Zr8AlIn (P4/m)
functional: MACE-MPA-0 (machine-learned potential)
cell volume per atom: 21.9 A^3/atom